Computed values

A sheet of PbSnSe2 (R3m) (4 layers) was studied in N12 (remark: doubtful), where its work function equals 5.11 eV.